DFT results

[r2SCAN+rVV10] short-circuited metal-insulator-metal stack (metal: Rh(111), insulator: wurtzite Zn0.67Mg0.33O(0001)), 8 cation planes thick, ordered alloy with zigzag chains of the rarer cation, fcc Rh strained to fit the film, abrupt single-domain model (remark: not checked against measurements; a band edge is near the Fermi level in r2SCAN+rVV10, so carriers may spill into the film): out-of-plane zero-field polarization of the structure in the film's middle (counted from the layered hexagonal structure) = 84.2 μC/cm², electric displacement field in the film's middle = 85.3 μC/cm²
[DD-r2SCAN] α-quartz SiO2 in P3221, Hf on Si's site next to interstitial Cu, in its lowest form at each charge (remark: not checked against measurements): transition level above valence band (+2/+1) = 3.62 eV, pressure coefficient of the transition level's height above the valence band (+2/+1) = 83 meV/GPa, pressure coefficient of the transition level's depth below the conduction band (+2/+1) = 46 meV/GPa
[PBEsol ΔSCF on HSE06 geometries] SiO2 on (1-100) 4H-SiC, C atom (bonded to 1 C at 1.33 Å and 3 Si at 1.97 to 1.99 Å; bonded to the added C; 0.2 Å into the 4H-SiC from the interface) at interstitial C (charge 0; 1.0 Å into the amorphous SiO2 from the interface) in a stack (remark: atoms' shifts narrowly missed their lab check; one small model of the interface; includes a wider rearrangement of the stack; atoms move off their sites): core-level C 1s binding-energy shift (relative to the same atom without the defect) = 0.70 eV, initial-state part of the C 1s shift (relative to the same atom without the defect) = 0.49 eV, final-state (screening) part of the C 1s shift (relative to the same atom without the defect) = 0.21 eV
[r2SCAN+rVV10] single-atom Ag on H-saturated diamond(111) (one H per top-layer C) (remark: this method missed its lab check on barriers; a barrier under about 0.01 eV isn't resolved; the search for paths was incomplete; a saddle lies slightly off the traced path): hopping diffusion barrier in the easiest direction = 0.006 eV
[r2SCAN ΔSCF on r2SCAN+rVV10 geometries] hydroxylated hexagonal La2O3(0001), with 10.0 OH per nm², C atom (in C3H7AlO; bonded to 3 H and C; one of 2 alike) of the adsorbed product of the step O-H* + O-AlMe(OiPr)* → (O)2Al(OiPr)* + CH4 (earlier: AlMe2(OiPr) monomer binds at O-H and loses Me as CH4), coverage 0.83 per nm² (remark: its lab check passed, but had no case like this; one of several forms of this termination; the surface is metastable, as it has a lower form; the product may have lower forms; a little less sure, as it converged slowly): core-level C 1s binding energy (from the vacuum level of the adsorbate-free surface, calibrated to one measured line) = 289.16 eV
[r2SCAN + one-dimensional multiphonon theory with HSE06 coupling] GaN, Sn_{Ga}-Mn_{Ga} complex, net spin 4 μB at charge +1 and 5 μB at charge 0 (remark: other routes probably dominate; such values missed their lab check badly, and real capture can be far faster): direct multiphonon capture cross-section at 300 K (electron capture at charge +1) = 8.4e-17 cm²
[GGA-PBEsol] RuAl in Pm-3m, no. 221, F randomly substituted for Ru, 11.8 per 100 lattice sites, or 24% of the Ru sites (remark: the lattice partly rebuilt itself on relaxing): root-mean-square displacement of the atoms from their lattice sites = 0.53 Å, largest principal strain against the perfect crystal at equal volume (in any cell, uncertain by up to 2 points) = 0.5 %
[RPBE + defect scattering theory] Al3Lu in Pm-3m, no. 221, Vac_{Al}-O_{i} complex, in a hole beside the vacant site (remark: not checked against measurements; another form may be the real one): residual resistivity in the dilute limit = 18.4 μΩ cm per at.%